Computed values

| Crystal | Space group | Case | Theory | Remark | Result | expt. |
|---|---|---|---|---|---|---|
| BaGaAu4 | P6/mmm | - | PET-OMAD-S (machine-learned potential) | - | E_form -0.3 eV/atom | - |
| SiC | P-6m2 | - | DFT-PBEsol | - | lattice parameter a 3.068 Å; lattice constant c 5.356 Å; mass density 3.050 g cm⁻³; average distance from each atom to its closest neighbor 1.758 Å; mean interatomic distance between silicon and its 3 nearest neighbouring atoms 1.897 Å | SiC (phase not stated): density = 3.17 g/cm³ (293 K) |
| ordered Ga0.5Al0.5N | C222 | biaxial ε∥ = -1.5% in (110) ∥ {100}_cubic | PBE+D3 | - | computed largest Eg near the Fermi energy 2.948 eV; computed gap between the highest occupied and lowest unoccupied levels 2.948 eV | - |
| VWCN | R3m | - | PET-MAD-S 1.6 (machine-learned potential) | - | volume 10 A^3/atom | - |
| Al3As2Sb | I-4m2 | neutral As-on-Sb antisite, 30-atom cell, from the pure elements | r2SCAN+D4 | doubtful: it includes the strain energy of another functional's geometry | formation energy -0.8 eV | - |
| A15 V3Sn | Pm-3n | Pb substituting for Sn, 25% Pb | DFT-PBE | - | lattice parameter a 4.979 Å; avg. dopant–NN distance (12 neighbors) 2.823 Å; relative change in volume per atom 0.992 % | - |
| ordered Ge0.5Sn0.5O2 | C2 | - | HSE06@PBE | - | computed VBM–CBM gap 4.4 eV | - |
| InCu3O2 | R-3m | (0001) facet, t_film = 6.5 Å | DFT-PBEsol | - | electron affinity χ 3.9 eV | - |
| HfSe2 | - | sheet | HSE06+D3(BJ)-ATM | - | electron affinity χ 4.8 eV | - |
| ordered TiSi0.5Ge1.5 | C2 | (100) facet, t_film = 8.6 Å | DFT-PBEsol | - | electron work function 4.3 eV | - |
| Hg3ZnSe2Te2 | Cm | (010) facet, t_film = 8.7 Å | r2SCAN+rVV10 | doubtful: it includes the strain energy of another functional's geometry | surface energy γ 0.3 J m⁻² | - |
| Li2AlGaC2 | P-4m2 | - | DFT-PBEsol | doubtful | volume 10 A^3/atom | - |
| ordered SnS1.75Se0.25 | P1 | Se_Sn (q = 0) defect (site 4 of 4), 24-atom host supercell, chemical potentials taken from the elemental phases | r2SCAN+D3(BJ) | - | formation energy 2.5 eV | - |
| Lu2AlGaO6 | R3 | - | DFT-PBE | - | mass density 7.843 g cm⁻³; average distance from each atom to its closest neighbor 2.008 Å; mean interatomic distance between aluminum and its 6 nearest neighbouring atoms 1.978 Å; mean interatomic distance between gallium and its 6 nearest neighbouring atoms 2.085 Å | - |
| Ga3AlN4 | P-43m | neutral H interstitial, 32-atom cell, from the pure elements | WC | doubtful: it includes the strain energy of another functional's geometry | formation energy 3.0 eV | - |
| GeSe | - | 2D slab, biaxial strain ε∥ = -1% | DFT-PBE | doubtful | IP 5.6 eV | - |